{"formula": "Ge₄SeS₃", "sg": "P-1", "case": "As on the Se site, an ordered alloy", "xc": "r2SCAN+rVV10", "Bader charge of the As atom in charge state 0 [e]": -0.50, "Bader charge of the As atom in charge state -1 [e]": -0.62}